Calculated properties

amorphous indium gallium zinc oxide with an atomic ratio of In:Ga:Zn = 4:1:1, O atom (bonded to 1 In, 2 Ga and 1 Zn at 1.92 to 2.27 Å), defect-free, melt-quenched sample 4 / HSE06 on r2SCAN geometries (remark: such values missed their lab check; a learned potential made the glass; the sign means little, as η is near 1) / quadrupole coupling C_Q of ¹⁷O: 2.83 MHz
amorphous Ga2O3, O atom (bonded to 3 Ga; 3.51 Å from the defect) at interstitial H (charge -1; as a hydroxyl; nearest metals Ga at 2.4 Å, Ga at 2.4 Å, Ga at 2.8 Å, Ga at 3.2 Å and Ga at 3.4 Å) / HSE06 on r2SCAN geometries (remark: such values missed their lab check; a learned potential made the glass; metals trap two of the electrons, and in HSE06 such forms are almost never as stable as charge +1; includes a lasting rearrangement of the glass) / quadrupole coupling C_Q of ¹⁷O: 4.26 MHz
amorphous indium gallium zinc oxide with an atomic ratio of In:Ga:Zn = 5:1:3, O atom (bonded to 1 In and 3 Zn; 2.74 Å from the defect) at interstitial H (charge +1; as a hydroxyl; nearest metals Zn at 2.3 Å, In at 2.6 Å, In at 2.7 Å, In at 2.8 Å and In at 2.9 Å) / HSE06 on r2SCAN geometries (remark: such values missed their lab check; a learned potential made the glass) / quadrupole coupling C_Q of ¹⁷O: -1.97 MHz
amorphous In-Ga-Zn oxide (In:Ga:Zn = 2:1:3), O atom (bonded to 3 In and 1 Ga; 3.62 Å from the defect) at interstitial H (charge +1; as a hydroxyl; nearest metals Ga at 2.4 Å, In at 2.6 Å, In at 2.7 Å, In at 2.8 Å and In at 3.1 Å) / LAK on r2SCAN geometries (remark: such values missed their lab check; a learned potential made the glass) / quadrupole coupling C_Q of ¹⁷O: -2.78 MHz
a-GaZnO (Ga:Zn = 1:5), O atom (bonded to 1 Ga and 2 Zn; 3.99 Å from the defect) at an O vacancy holding one H (charge -1; as H on metal; the missing O was bonded to 1 Ga and 2 Zn; nearest metals Zn at 1.8 Å, Zn at 2.1 Å, Zn at 2.7 Å, Zn at 2.7 Å and Ga at 2.9 Å) / HSE06 on r2SCAN geometries (remark: such values missed their lab check; a learned potential made the glass; metals trap two of the electrons, and in HSE06 such forms are almost never as stable as charge +1) / quadrupole coupling C_Q of ¹⁷O: 4.77 MHz
amorphous InGaZnO4, O atom (bonded to 2 In, 1 Ga and 1 Zn; 3.86 Å from the defect) at an O vacancy holding two H (charge +2; as one H on metal and a hydroxyl; the missing O was bonded to 1 In, 1 Ga and 1 Zn; nearest metals Ga at 1.8 Å, In at 2.4 Å, Zn at 2.5 Å, Zn at 3.0 Å and Ga at 3.6 Å) / HSE06 on r2SCAN geometries (remark: such values missed their lab check; a learned potential made the glass) / quadrupole coupling C_Q of ¹⁷O: 2.57 MHz
amorphous indium gallium zinc oxide with an atomic ratio of In:Ga:Zn = 1:3:2, O atom (neighbours Ga at 1.86 Å (which has 4 O), Ga at 1.88 Å (4 O), Zn at 1.95 Å (4 O); 2.41 Å from the defect) at an O vacancy holding one H (charge +1; as H on metal; the missing O was bonded to 2 In, 1 Ga and 1 Zn; nearest metals In at 2.1 Å, In at 2.2 Å, Ga at 2.2 Å, Zn at 2.6 Å and Zn at 3.6 Å) / LAK on r2SCAN geometries (remark: such values missed their lab check; a learned potential made the glass) / quadrupole coupling C_Q of ¹⁷O: 5.14 MHz / field-gradient asymmetry η: 0.28
amorphous indium gallium zinc oxide with an atomic ratio of In:Ga:Zn = 1:2:1, O atom (bonded to 2 Ga and 2 Zn; 3.03 Å from the defect) at an O vacancy (charge 0; the missing O was bonded to 3 Ga; nearest metals Ga at 1.6 Å, Ga at 1.6 Å, Ga at 2.4 Å, Ga at 3.2 Å and Zn at 3.4 Å) / r2SCAN meta-GGA (remark: such values missed their lab check; a learned potential made the glass) / quadrupole coupling C_Q of ¹⁷O: 2.87 MHz / field-gradient asymmetry η: 0.24